First-principles data

According to r²SCAN with HSE06 band edges, B vacancy in γ-BiB3O6 (P21/c) (site 4e at 0.32 0.66 0.79, in the growth that favours it most) has a defect formation energy at the valence band maximum (q = +3) of 2.21 eV, a defect formation energy at the valence band maximum (q = +2) of 3.00 eV, a defect formation energy at the valence band maximum (q = +1) of 3.75 eV, a defect formation energy at the valence band maximum (q = 0) of 5.24 eV, a defect formation energy at the valence band maximum (q = -2) of 8.41 eV and a defect formation energy at the valence band maximum (q = -3) of 9.97 eV. According to HSE06, a Ca atom occupying a Ti lattice site in anatase TiO₂ (I4₁/amd, no. 141) (remark: further charges may be stable) has a (2+/2-) CTL above the VBM of 1.14 eV and a (2+/2-) CTL below the CBM of 2.53 eV.